Calculated properties

[r2SCAN] In4Bi5AgAu6 (Fmmm) (remark: doubtful: it includes the strain energy of another functional's geometry): energy of mixing from Au3Ag3In2 and Au3Bi3In2 in the Pmmm structure = 30.92 meV/atom
[HISS] Au3AgBi2In2 (Pmmm) (remark: doubtful: the cell and its end members may not have kept one structure): energy of mixing from Au3Ag3In2 and Au3Bi3In2 in the Pmmm structure = 43.24 meV/atom